Computed values

| Formula | Space group | System | Method | Remark | Surface energy [J/m²] |
|---|---|---|---|---|---|
| orthorhombic YNi$_{4}$Si | Cmmm, no. 65 | (0 4 1) surface plane, without spin polarization | r²SCAN | - | 1.99 |
| monoclinic Os$_{2}$GeSi | P2$_{1}$, no. 4 | (1 1 0) surface plane | r²SCAN | may be polar | 2.11 |
| cubic SrInNb$_{2}$O$_{6}$ | Fm-3m, no. 225 | (1 1 0) surface plane | r²SCAN | - | 0.95 |
| rhombohedral SrZr$_{3}$C$_{2}$N$_{2}$ | R-3m, no. 166 | (0001) surface plane | r²SCAN | - | 1.53 |
| rhombohedral samarium monoaluminate | - | (12-32) surface plane | r²SCAN | - | 1.72 |
| triclinic LaAgBi$_{10}$Ta$_{4}$O$_{28}$ | P1, no. 1 | (0 1 1) surface plane | r²SCAN | - | 0.69 |
| CaGd2Al4SiO12 | I41/acd | (001) surface | r²SCAN | may be polar | 1.89 |
| hexagonal W$_{2}$Co$_{3}$Si | P6$_{3}$/mmc, no. 194 | (10-10) surface plane | r²SCAN | - | 2.91 |
| trigonal InZr$_{2}$AsS$_{2}$ | P-3m1, no. 164 | (0001) surface plane | r²SCAN | - | 0.08 |
| scheelite-type calcium molybdenum oxide | - | (1 0 1) surface plane | r²SCAN | - | 0.67 |
| rhombohedral Tl$_{7}$Pb$_{15}$Bi$_{5}$O | R3m, no. 160 | (01-15) surface plane | r2SCAN+rVV10 | - | 0.48 |
| Be2TeSe | Pmc21 | (010) surface | r2SCAN+rVV10 | - | 0.56 |